Calculated properties

[r2SCAN+rVV10] tetragonal BaMoO4: shear modulus μ = 26 GPa, Young's modulus = 70 GPa
[r2SCAN meta-GGA] LuTi2B6 (P6/mmm): shear modulus μ = 244.8 GPa, Young's modulus = 543 GPa